Q: What does DD-PBE0 on HSE06 geometries give for B on Ga's site next to a vacancy of As in zinc-blende GaAs [F-43m] (charge 0, spin 1/2, about Cs symmetry, nucleus: As with 4 Ga at 2.44 to 2.50 Å, 6.59 Å from the atom with the most spin, mean of 2 alike) (remark: this charge is never the stable one)?
A: The quadrupole coupling constant e²qQ/h of ⁷⁵As is -23.1 MHz and the Voronoi atomic spin population ρ is 0.006 electrons.

Task: estimate the DD-PBE0 on HSE06 geometries result for As on N's site next to Sc on Ga's site in wurtzite GaN [P63mc] (charge +2, spin 1, about Cs symmetry, nucleus: As with 3 Ga at 2.39 to 2.41 Å and 1 Sc at 2.52 Å, part of the defect and with the most spin).
Answer: quadrupole coupling constant e²qQ/h of ⁷⁵As -264 MHz and Voronoi atomic spin population ρ 0.777 electrons

Q: What does HSE give for As substituting for Ge paired with a vacancy on the Ge sublattice in argutite (germanium dioxide) (charge -2, spin 1/2, about C1 symmetry, nucleus: As with 6 O at 1.71 to 1.93 Å, part of the defect, 4.41 Å from the atom with the most spin)?
A: The quadrupole coupling constant e²qQ/h of ⁷⁵As is 78.2 MHz, the EFG asymmetry (Vxx − Vyy)/Vzz is 0.85 and the Voronoi atomic spin population ρ is 0.000 electrons.